Simulation summary

(11-20)-oriented ordered Hg0.5Zn0.5Se0.5Te0.5 surface (P3m1), 4.3 Å film by r2SCAN → electron affinity 3.38 eV
W5Mo2 (Fmmm) by PBEsol → volume 15.6 Å³/atom